Task: estimate the r2SCAN result for tetragonal Pd2 Ru1 Sc3 (P4/mmm).
Answer: lattice parameter along the a axis 3.251 angstrom, cell length c 9.865 angstrom, crystallographic density D_x 7.148 g/cm^3, average nearest-neighbour interatomic distance 2.796 angstrom and smallest interatomic separation 2.765 angstrom